* Al7BN8 [Cm], Co_Al, ordered-alloy cell, site 4b, N coordination number 4, mean interatomic distance to these N atoms 1.90 Å: r²SCAN m_loc(Co), q = 0, PAW-sphere projection 2.81 μ_B, m_loc(Co), q = -1, PAW-sphere projection 2.47 μ_B, m_loc(Co), q = -2, PAW-sphere projection 1.99 μ_B